compound; symmetry; system; functional; remark; result
rutile TiO2 with 2 In for Ti and 1 W for Ti in 8 formula units; -; lowest arrangement found, stress-free, space group Imm2, the ideal rutile cell's axes a ≤ b; PBEsol on r2SCAN+rVV10 geometries; not checked against measurements; "mean Born effective charge of Ti along a 5.47 e; mean Born effective charge of Ti along b 5.47 e; mean Born effective charge of Ti along c 6.47 e; mean Born effective charge of W along a 6.28 e; mean Born effective charge of W along b 6.28 e; mean Born effective charge of W along c 7.29 e"
SiH(SiH3)2-Cl in aqueous solution; -; initial state, bond at the dash not yet attacked; ωB97M-V/SMD//B3LYP-D4; -; "Si-Cl Wiberg bond order (bond to the leaving group) 0.83; intrinsic atomic orbital charge on the central Si 0.42 e; intrinsic atomic orbital charge on the leaving Cl -0.38 e; HOMO energy -9.650 eV; LUMO energy (may be a diffuse state) 0.705 eV"
gas-phase reaction SiH2I2 + HF → SiHFI2 + H2; -; -; ωB97M(2)//PBE0-D3(BJ); -; reaction enthalpy at 298 K -117.2 kJ/mol
gas-phase dissociative electron attachment e⁻ + TiMe3 → TiMe2 + CH3⁻; -; -; ωB97M-V//ωB97X-D3(BJ); not checked against measurements; thermochemical threshold energy at 0 K 2.67 eV
CH3CCHC on Ru(10-15); -; -; rev-vdW-DF2; this method missed its lab check; formation energy (against CH4(g) and H2(g)) 2.46 eV
niobium trialuminide (NbAl3); I4/mmm; F interstitial migration, fastest diffusion direction, in the (001) plane, p(HF) = p(H2) = 1 bar, assuming a dilute solution and no compound formation; RPBE + harmonic transition-state theory on rescaled r2SCAN geometries and vibrations; "not checked against measurements; a lower path may have been missed; the barrier differs much at the rougher settings that chose the path"; "log10 of the permeability in atoms/(m s) (100 °C) -19.4; log10 of the permeability in atoms/(m s) (400 °C) -2.8; log10 of the permeability in atoms/(m s) (800 °C) 5.0"
ZrO2:Gd (Pca2₁, 6.25% cation-site substitution, 1.56% of O sites vacant for charge balance); -; (001) film with ε_xx = ε_yy = +2% in the film plane, one Zr30Gd2O63 SQS supercell, homogeneous reversal via space group Pbcm, O atoms traversing the cation planes; DFT (PBEsol); not checked against measurements; "switching barrier 152.2 meV per formula unit; energy of the reversed state relative to the start, with the dopants left in place 12.4 meV per formula unit; spontaneous polarization (half the charge switched along c) 69.2 μC/cm²"
N_O in a-InGaZnO4; -; oxygen position formerly bound to one gallium (1.82 Å) and two indium atoms (2.10, 2.11 Å); hybrid DFT (HSE06); "a learned potential made the glass; not checked against measurements, and a related check on crystals missed; a single hole may be bound too weakly; one site in one model"; effective correlation energy U 1.17 eV
gaseous Nb(SH)2; -; name: bis(sulfanyl)niobium; ωB97M-V//ωB97X-D3(BJ); a ground state's spin is unsure; "Nb 4d share of the extra electron's orbital in the relaxed anion 85 %; Nb 5s share of the extra electron's orbital in the relaxed anion 4 %; root-mean-square radius of the extra electron's orbital in the relaxed anion 1.6 Å"
dimerized Ge(100)-(2×1) slab with one Ge–OH and one Ge–H bond per dimer (all Ge–OH on the same side of the row); -; "band of the O-H stretch of OH bonded to Ge (the lower in wavenumber of 2 such; one mode per cell) at the reacting site after the step O-H* + HfCl4 → O-HfCl3* + HCl, supercell cross-section 1.3 nm²"; DFT (PBEsol); "not checked against measurements; the product may have lower forms; rough, from few k-points"; infrared intensity (per cell, summed over both in-plane directions) 780 km/mol
protolytic elimination of HF from GaF3 + N2H4 to form Ga(NH2NH)F2 in the gas phase; -; -; collision-limit rate theory on ωB97M-V//ωB97X-D3(BJ); "this method missed its lab check on rates; no saddle was found, and the real rate may be far lower; the pair may be trapped as a complex"; "log10 of an upper bound on the rate constant in cm³ molecule⁻¹ s⁻¹ (100 °C, high-pressure limit) -13.8; log10 of an upper bound on the rate constant in cm³ molecule⁻¹ s⁻¹ (200 °C, high-pressure limit) -12.8; log10 of an upper bound on the rate constant in cm³ molecule⁻¹ s⁻¹ (300 °C, high-pressure limit) -12.2; log10 of an upper bound on the rate constant in cm³ molecule⁻¹ s⁻¹ (400 °C, high-pressure limit) -11.7"
amorphous In-Ga-Zn-O (In:Ga:Zn = 4:1:1); -; O atom (bonded to 3 In and 1 Ga at 2.07 to 2.20 Å), sample 2, generated by quenching, no defect introduced; r2SCAN with semicore states; "such values missed their lab check; a learned potential made the glass"; quadrupole coupling C_Q of ¹⁷O 2.13 MHz
the gas-phase reaction GaCl2Br → GaClBr + Cl; -; -; a collision-limit estimate on ωB97M(2)//PBE0-D3(BJ); not checked against measurements; "log10 of an upper bound on the high-pressure rate constant in s⁻¹ (200 °C) -27.0; log10 of an upper bound on the high-pressure rate constant in s⁻¹ (300 °C) -19.3; log10 of an upper bound on the high-pressure rate constant in s⁻¹ (400 °C) -13.9"
H_i defect in amorphous In-Ga-Zn oxide, cation ratio In:Ga:Zn = 1:3:2; -; E_F − E_CBM = 0, Δμ = 0 with respect to ½H2; DFT (r2SCAN); "a learned potential made the glass; not checked against measurements; some of its traps are shallow in r2SCAN, and may ionise in a larger cell"; standard deviation over sites of the formation energy (charge -1) 0.27 eV
YNiGa4; Cmcm; r2SCAN structure, axes a < c < b; PBEsol + Boltzmann transport with a constant relaxation time; the same calculation in r2SCAN missed its lab check on Hall coefficients for a constant mean free path; "ordinary weak-field Hall coefficient at 295 K (negative if electron-like) (field along a) 2.07 ×10⁻¹⁰ m³/C; ordinary weak-field Hall coefficient at 295 K (negative if electron-like) (field along b) 2.33 ×10⁻¹⁰ m³/C; ordinary weak-field Hall coefficient at 295 K (negative if electron-like) (field along c) 2.20 ×10⁻¹⁰ m³/C; ordinary weak-field Hall coefficient at 295 K (negative if electron-like) (averaged over directions) 2.20 ×10⁻¹⁰ m³/C"
the first transition state in the aqueous cleavage of the Hf-O bond of Hf(OH)3-OSi(OH)3 (a cluster model of a silicate of Hf) by F⁻; -; "3 further explicit waters, etchant at 1 mol/L, a path on which the metal first binds the new group; at this point: Hf-F forms"; ωB97M-V/SMD//B3LYP-D4; -; "Hf-O Wiberg bond order (bond to the leaving group) 0.74; intrinsic atomic orbital charge on the central Hf 1.77 e; intrinsic atomic orbital charge on the leaving O -0.97 e; Hf-F Wiberg bond order (forming bond) 0.07"
wurtzite zinc monoxide; P63mc; (Vac_Zn–H_i) defect complex, charge 0, spin 1/2, about C1 symmetry, nucleus: O with 4 Zn at 1.96 to 1.99 Å, 3.03 Å from the atom with the most spin; hybrid DFT (HSE06); -; net p spin on the atom (in its PAW sphere) 0.027 electrons
m-ZrO2(-111) surface hydroxylated with 4.5 bridge-bonded OH per nm²; -; reaction O-H* + GaMe3 → O-GaMe2* + CH4 (first ligand exchange), periodic surface cell, 1.33 nm²; RPBE//r2SCAN+rVV10; r2SCAN+rVV10 missed its lab check on barriers; "activation barrier (from the adsorbed state) 1.24 eV; transition-state energy (relative to the separated reactants) 1.21 eV; reverse barrier (from the adsorbed products) 1.15 eV"
amorphous In-Zn oxide (In:Zn = 1:3); -; 81 O atoms, defect-free, quenched sample 1; DFT (r2SCAN); "such values missed their lab check; a learned potential made the glass"; "mean size of the quadrupole coupling C_Q of ¹⁷O (over all) 2.58 MHz; mean size of the quadrupole coupling C_Q of ¹⁷O (over the 7 bonded to 3 metals) 3.75 MHz; mean size of the quadrupole coupling C_Q of ¹⁷O (over the 73 bonded to 4 metals) 2.48 MHz"
Mn at the Ru/TiN coincidence phase boundary, (0001) plane of Ru against the N-terminated (111) plane of TiN; -; solute on the most open Ru site, one per 1.01 nm², 16:13 cell match, 13.9° rotation, TiN strain 0.3% and 0.3%; DFT (r2SCAN); "not checked against measurements; an idealized interface, with no sites tried inside the TiN"; segregation energy from a substitutional site in bulk Ru (negative if bound) -0.12 eV
the aqueous cleavage of the Ge-Si bond of GeH-Si at a corner of a ten-atom cage cut from silicon and capped with H, as on a (111) face, with Si elsewhere (a cluster model of SiGe) by F⁻; -; 3 further explicit waters, etchant at 1 mol/L, direct path with no adduct; r2SCAN-D4/SMD//B3LYP-D4; "this method missed its lab check; the change with temperature is unreliable; ωB97M-V's barriers for Ge and SiGe are far above those from measured etch rates"; log10 of the Eyring rate per bond in s⁻¹ (80 °C, 1 mol/L of etchant) -13.9
low quartz (silicon(IV) oxide); -; Se_O defect, total spin moment of 1 μB in the +1 charge state and 0 μB in the 0 charge state; hybrid DFT (HSE06); such values missed their lab check; "emission width at 0 K (electron capture at charge +1) 0.63 eV; emission width at 0 K (hole capture at charge 0) 0.62 eV"
one nitrogen atom introduced into the amorphous TaN structure; -; in one cell, at the most stable site, with nearby atoms Ta 2.07, Ta 2.08, Ta 2.10, Ta 2.16, Ta 2.23 Å away, without zero-point energy; PBEsol on rescaled r2SCAN geometries; "not checked against measurements; a learned potential made the glass"; solution energy at the most stable site (per atom, from N2 gas) -2.09 eV
organosilicate glass (SiCOH) with one methyl group to each Si (modelled as Si22C22O33H66); -; reaction Si-O + NH3 → Si-NH2 + H-O of one molecule with one Si-O bond, mean over 3 typical bonds; rev-vdW-DF2 on r2SCAN+rVV10 geometries; "barely checked against measurements; the glass is a bond-switching model; probably about 0.2 eV too low, to judge by coupled cluster on molecules"; "transition-state energy (relative to the free gas and the empty glass) 1.45 eV; activation barrier (from the molecule's lowest state beside the bond) 1.50 eV"
amorphous SiO2 film on amorphous InGaZnO4; -; "Ga atom (bonded to 3 O at 1.79 to 1.85 Å and 1 F at 1.90 Å; bonded to the added F; 2.7 Å into the amorphous InGaZnO4 from the interface) at an O vacancy with added F (charge +1; 1.3 Å into the amorphous InGaZnO4 from the interface) in a stack"; PBEsol ΔSCF on HSE06 geometries; "atoms' shifts narrowly missed their lab check; one small model of the interface; includes a wider rearrangement of the stack"; "core-level Ga 2p binding-energy shift (relative to the same atom without the defect) 0.66 eV; initial-state part of the Ga 2p shift (relative to the same atom without the defect) 0.55 eV; final-state (screening) part of the Ga 2p shift (relative to the same atom without the defect) 0.11 eV"
diamond cubic elemental silicon; -; Sc_Si defect, total spin moment of 1 μB in the 0 charge state and 0 μB in the -1 charge state; DFT (r2SCAN); "the carrier changes its orbital on the way; from an extrapolated curve; such barriers missed their lab check, and real ones can be far lower"; "classical capture barrier from the configuration-coordinate curves (hole capture at charge -1) 0.00 eV; Marcus capture barrier (hole capture at charge -1) 0.00 eV"
isolated C⁰–Ge⁰ atom pair; -; most stable electronic state found, E = 0 for the dissociated atoms; scalar-relativistic r2SCAN; not checked against measurements; interaction energy (1.5 Å apart) -2.184 eV
the reaction Ta(NH3)Cl5* → TaCl5* + NH3* on N-terminated ε-TaN(10-11); -; -; rev-vdW-DF2; "this method missed its lab check; the barrier may be far too high, as the path may not begin at the reactant's lowest pose; only an estimate, as no saddle converged"; activation barrier from the adsorbed reactant 0.49 eV
antipolar orthorhombic (Pbca) HfO2 co-doped with 12.5 cat.% Lu and 12.5 cat.% Nb; -; zero stress, one Hf24Lu4Nb4O64 special quasirandom structure (SQS); HSE06 on r2SCAN+rVV10 geometries; not checked against measurements; energy relative to the polar Pca21 phase -9.6 meV per formula unit
aluminium nitride (AlN); P63mc; ordered alloy with Fe substituting for 1 of 8 Al atoms, wurtzite-type, uncharged Al7FeN8 cell in space group P3m1, [0001] tensile loading with all other stresses relaxed to zero; DFT (PBEsol); "not checked against measurements; earlier instabilities weren't tested"; "ideal tensile strength (first peak of the true stress) 40.1 GPa; engineering tensile strain at the peak stress 16.6 %; change in the ideal tensile strength from the pure host's -2.4 %"
Si-O cleavage by aqueous acetic acid in a Si(OH)2F-OSi(OH)3 cluster representing SiO2; -; associative attack at 1 molar etchant, with 3 more water molecules included explicitly; PBE0-D3(BJ)/SMD//B3LYP-D4; this method missed its lab check; "Gibbs energy of the reactant complex relative to the separated reactants (25 °C) -1.9 kJ/mol; Gibbs energy of the first transition state relative to the separated reactants (Si-O forms, 25 °C) 40.0 kJ/mol; Gibbs energy of the first intermediate relative to the separated reactants (adduct, 25 °C) 36.0 kJ/mol; Gibbs energy of the second transition state relative to the separated reactants (H transfer, 25 °C) 68.2 kJ/mol; Gibbs energy of the second intermediate relative to the separated reactants (adduct, 25 °C) 69.0 kJ/mol; Gibbs energy of the third transition state relative to the separated reactants (Si-O breaks, 25 °C) 75.6 kJ/mol"
a-Si3N4 slab terminated by NH2 (4.3 nm⁻²) and NH (4.3 nm⁻²); -; reaction N-H* + SiH(NMe2)3 → N-Si(NMe2)3* + H2 (SiH(NMe2)3 = tris(dimethylamino)silane), 1.16 nm² surface unit cell, gas-phase pressure of 10 Pa; transition-state theory on ωB97M-V//r2SCAN+rVV10; "r2SCAN+rVV10 missed its lab check on sticking probabilities; its edge-sharing tetrahedra may be unusually reactive; one patch of a glass that a learned potential made; the adsorbed and transition states count from slightly different forms of the surface; the slab has a lower form; with estimated vibrations"; "log10 of the net rate per site in s⁻¹, ignoring competing reactions (150 °C) -14.9; log10 of the net rate per site in s⁻¹, ignoring competing reactions (250 °C) -12.5; log10 of the net rate per site in s⁻¹, ignoring competing reactions (350 °C) -10.9; log10 of the net rate per site in s⁻¹, ignoring competing reactions (450 °C) -9.8"